formula & space group & case & theory & remark & result \\
\hline
ZrPtSe4 & C2/m & - & r²SCAN+D3(BJ) & - & harmonic mean of the directional hole effective masses 0.597 m₀ \\
Ti4Ru2NiPtBi4 & I-4, #82 & - & DFT (LDA) & - & harmonic mean of the directional hole effective masses 0.655 m₀ \\
Hf2PtNiSi2 & R3m, #160 & - & DFT (r2SCAN) & - & harmonic mean of the directional hole effective masses 0.632 m₀ \\
Sr2Sc4S5O3 & Amm2, #38 & - & DFT (PBEsol) & - & harmonic mean of the directional hole effective masses 0.655 m₀ \\
Cs2RbNa15As6 & P31m, #157 & - & TASK & - & harmonic mean of the directional hole effective masses 1.012 m₀; median optical excitation energy 4.776 eV \\
K4SnPbSe2Te2 & Pm, #6 & - & DFT (LDA) & - & harmonic mean of the directional hole effective masses 0.540 m₀ \\
LuAlHF5 & I4mm, #107 & - & DFT (r2SCAN) & - & harmonic mean of the directional hole effective masses 6.376 m₀ \\
CdZn4Se3Te2 & Imm2 & - & DFT (r2SCAN) & - & harmonic mean of the directional hole effective masses 0.270 m₀ \\
Sn2Pb3STe4 & Imm2 & - & DFT (r2SCAN) & - & harmonic mean of the directional hole effective masses 0.124 m₀; median optical excitation energy 2.140 eV \\
LiFeSn2O6 & C2/c, #15 & - & LDA+U & not the ground state; doubtful & harmonic mean of the directional hole effective masses 3.233 m₀ \\
ZnSnO3 & R-3c, #167 & - & PBEsol+U & - & harmonic mean of the directional hole effective masses 1.757 m₀ \\
Mg4Mn3CdS4Te4 & Cm & - & DFT (r2SCAN) & - & harmonic mean of the directional hole effective masses 0.480 m₀; maximum local spin moment 4.434 μB; mixing energy relative to MgCdSTe and MgMnSTe in the Pmc21 structure -1.12 meV atom⁻¹ \\
MgPbBr4 & P2/m, #10 & isolated sheet, 1 layer & TASK & - & harmonic mean of the directional hole effective masses 0.890 m₀ \\
Zn3Cd3B2P2O14 & P1 & - & DFT (r2SCAN) & doubtful & harmonic mean of the directional hole effective masses 3.113 m₀ \\
RbCdSbBr3Cl3 & P1 & - & rSCAN & doubtful & harmonic mean of the directional hole effective masses 3.590 m₀ \\
SrCl4 & P-1 & - & PBEsol+D3(BJ) & - & harmonic mean of the directional hole effective masses 2.372 m₀ \\
MgTl2SiTe4 & I-42m, #121 & - & r²SCAN+SOC & - & harmonic mean of the directional hole effective masses 0.529 m₀ \\
SnGe2SiTe2S6 & P1, #1 & - & DFT (PBEsol) & doubtful & harmonic mean of the directional hole effective masses 0.963 m₀ \\
ZnS2C2O6F6 & R-3, #148 & isolated sheet, 1 layer & DFT (LDA) & - & harmonic mean of the directional hole effective masses 2.342 m₀ \\
GeSe & R-3m, #166 & isolated sheet, 2 layers & r²SCAN+rVV10 & - & harmonic mean of the directional hole effective masses 0.260 m₀ \\
PH4Br & P4/nmm, #129 & isolated sheet, 1 layer & TASK & - & harmonic mean of the directional hole effective masses 1.708 m₀ \\
Ba2Sr2PBr5 & Immm, #71 & - & optB88-vdW & doubtful & harmonic mean of the directional hole effective masses 0.915 m₀ \\
Li4Sr4Bi3Sb & I4mm, #107 & - & HSE12 & - & harmonic mean of the directional hole effective masses 0.218 m₀; isotropic shear modulus μ (Hill approximation) 24.03 GPa; modulus of elasticity (Hill average) 58.02 GPa; highest Gamma-point phonon wavenumber of the calculated cell 349.1 cm-1; mixing energy relative to LiSrBi and LiSrSb in the P4/nmm structure 1.280 meV atom⁻¹; isotropic Poisson ratio (VRH) 0.207 \\
SrPb2TeSe2 & Imm2, #44 & - & DFT (PBEsol) & - & harmonic mean of the directional hole effective masses 0.161 m₀; isotropic shear modulus μ (Hill approximation) 22.38 GPa; modulus of elasticity (Hill average) 57.96 GPa; highest Gamma-point phonon wavenumber of the calculated cell 141.2 cm-1; mixing energy relative to SrPb2Te3 and SrPb2Se3 in the Immm structure 13.96 meV atom⁻¹; isotropic Poisson ratio (VRH) 0.295 \\